DFT results

compound & symmetry & system & method & remark & result \\
\hline
La2PtSe & R-3m, #166 & (11-20) surface, 12.4 Å film & BEEF-vdW & - & theoretical band gap 0.0 eV \\
Cu3Au-type Pt3In & - & - & PBEsol+SOC & doubtful: it includes the strain energy of another functional's geometry & formation energy -0.3 eV per atom \\
PbSnSe2 & P4/nmm, #129 & (1 0 0) surface, 6.5 Å film & HISS & - & ionization potential 4.6 eV \\
Heusler FeCo2Ge & - & Mg_Fe, 1 in 8 & DFT-r2SCAN & - & substitution energy 0.2 eV \\
Ag2Cu3Al8 & Cmmm & Zn substituting for Ag, 1 in 4 & DFT-PBEsol & - & substitution energy 0.3 eV \\
Sr5CaAs4P2 & Amm2 & - & DFT-PBEsol & - & formation energy -1.1 eV per atom \\
Sr2Au7Zn & P-4m2, #115 & - & DFT-HSE06 & - & density of states within about 0.4 eV of the Fermi level 0.334 states/eV per atom \\
PbTe2 & Pa-3 & neutral Te vacancy, 24-atom cell & DSH & - & theoretical widest gap near the Fermi level 0.651 eV; theoretical gap between filled and empty levels 0.651 eV \\
WPd4 & I4/m, #87 & (0 0 1) surface, 9.6 Å film & DFT-r2SCAN & - & density of states within about 0.2 eV of the Fermi level 0.816 states/eV per atom \\
Sr2RhGa & R3m, #160 & - & r²SCAN+D3(BJ) & - & volume 32 Å³ per atom \\
Ca2MgAsSb & Cmc21 & - & DFT-r2SCAN & - & formation energy -1.2 eV per atom \\
Ga3Al3As4Sb2 & Pmm2, #25 & Al_i^{0}, 24-atom cell & DFT-PBEsol & - & theoretical gap between filled and empty levels 0.000 eV \\
CaPtGe & P21/c, #14 & (0 0 1) surface, 3.5 Å film & DFT-r2SCAN & - & work function 3.6 eV \\
HfPd2Te6 & P-3m1, #164 & Pt_Pd, 1 in 8 & rev-vdW-DF2 & - & density of states within about 0.4 eV of the Fermi level 0.493 states/eV per atom \\
Y2Sc2AlN5 & C2/m, #12 & - & DFT-PBEsol & - & formation energy -1.7 eV per atom \\
Sc2NiAl & P4/mmm, #123 & - & DFT-PBEsol & without LO-TO splitting & highest zone-center phonon frequency 284 cm⁻¹ \\
PbBrI & Pnma & (110) surface, 10.0 Å film & rMS-RPBEl & - & theoretical band gap 2.9 eV \\
LaCo2Ga5 & Immm, #71 & (1 0 0) surface, 9.9 Å film & DFT-r2SCAN & - & mean distance to the nearest neighbour 2.436 Å; distance between the film's outermost nuclei 8.333 Å; shortest distance between two atoms 2.262 Å \\
Ba5SrTi4O14 & Amm2, #38 & - & DFT-HSE06 & - & formation energy -3.2 eV per atom \\
BeZnS2 & Cm, #8 & (11-20) surface, 5.4 Å film & DFT-HSE06 & - & ionization potential 6.9 eV \\
Ti2WCo3Ge3 & Amm2, #38 & (0 1 0) surface, 15.7 Å film & DFT-PBEsol & - & surface energy 2.6 J/m² \\
Rb2MgCdF6 & P4/mmm, #123 & Vac_Rb^{0}, 40-atom cell & B3LYP & doubtful & net spin moment of the cell 1 μB \\
AlPS4 (aluminium thiophosphate) & C2/m, #12 & 2D sheet, 3 layers & BLYP+D3 & - & hole mass (harmonic mean over directions) 1.025 m_e \\
Sr2ZnNBi & P21/m & (010) surface, 8.4 Å film & DFT-r2SCAN & - & electron affinity 2.7 eV \\